r2SCAN predicts that LiBiTe2 (No. 166) (temperature: 300, doping: 19) has a conductivity effective mass m*_c for 10¹⁹ cm⁻³ n-type doping at 300 K of 0.27 m_0, a complexity factor at 300 K under 10¹⁹ cm⁻³ electron doping of 9.7, an n-type PF_max (best axis, 300 K, τ = 10 fs) of 39.0 μW/(cm K²), a m*_cond (10¹⁹ holes/cm³, 300 K) of 0.67 m_0, a Fermi surface complexity factor at a hole concentration of 10¹⁹ cm⁻³ and 300 K of 5.6 and a doping-optimized p-type power factor along the most favorable axis at 300 K for a 10 fs scattering time of 45.3 μW/(cm K²). a calculation of effective masses (r²SCAN on HSE06's structure, without spin-orbit coupling) gives YInSb2O8 (No. 162) a direction-averaged hole mass of 8.56 m_0, a DOS effective mass of electrons m_de of 0.39 m_0, a minimum directional electron effective mass of 0.40 m_0, a maximum directional electron effective mass of 0.42 m_0, a splitting between the lowest and next conduction bands at the conduction band minimum of 2.38 eV and a DOS effective mass m_d* for holes of 10.51 m_0.